HSE06 gives LaAgO₃ (Ama2, #40) (using the LaCuO₃ cell parameters) a calculated smallest direct gap of 2.954 eV.
rev-vdW-DF2 predicts that TaGaSeCl₄ (C2, #5) has a calculated band gap of 1.82 eV.
RPA@r2SCAN gives SnPb3 (P-4m2) an energy of mixing from Sn and Pb in the Fd-3m structure of 26.37 meV/atom.
HSE06 predicts that MgZn₂Al₃ (Cmmm, #65) has a volume of 16.9 Å³ per atom.
LDA gives CoPd₂Ni (P4/mmm, #123) a magnetic moment of 0.80 μB per atom.
r2SCAN gives Nb4W (I4/m) (-0.75% biaxial strain in the (001) plane) (remark: without LO-TO splitting) a highest zone-center phonon of 224 cm⁻¹.
PBEsol gives TaVSn₂ (I4mm, #107) (P = 2 GPa) a volume of 20.0 Å³ per atom.
PBEsol gives Ta₂Pb (I4/mmm, #139) a density of states within about 0.2 eV of the Fermi level of 0.427 states/eV per atom and a mean Fermi velocity of 5.260 10⁵ m/s.